DD-RSH-CAM run on cubic ordered AlSb₀.₁₂₅As₀.₈₇₅ in F4̄3m, #216, W dopant on an Al site (WAl), an ordered alloy, on the 16e site with 3 As + 1 Sb neighbours at a mean 2.49 Å finished: nearest-neighbor W-As distance (charge state +1) = 2.47 Å, displacement of W from the lattice site in charge state +1 = 0.09 Å, nearest-neighbor W-As distance (charge state 0) = 2.49 Å, displacement of W from the lattice site in charge state 0 = 0.20 Å, nearest-neighbor W-As distance (charge state -1) = 2.51 Å, displacement of W from the lattice site in charge state -1 = 0.41 Å